## Cr3Si-type Nb3Al, (110) facet
PBEsol results
surface formation energy: 2.50 J/m²

## ZrNb3Mn8 in Cm, (201) facet
r²SCAN results
surface formation energy: 2.26 J/m²

## Lu3MgZrN5 in Cm, (201) facet
r²SCAN results
surface formation energy: 1.58 J/m²

## RaZrF6 in Fm-3m, (210) surface
r²SCAN results
surface formation energy: 0.32 J/m²

## WB4 in P63/mmc, (10-10) facet
r²SCAN results
surface formation energy: 2.97 J/m²

## Sr2As in R-3m, (0001) facet
r2SCAN+rVV10 results
surface formation energy: 0.31 J/m²

## TiMo2Mn2Ru4Zn2Sb in I4/mmm, (102) facet
r²SCAN results
surface formation energy: 2.13 J/m²

## Co8NiGe in Cmmm, (151) facet
r²SCAN results
surface formation energy: 2.04 J/m²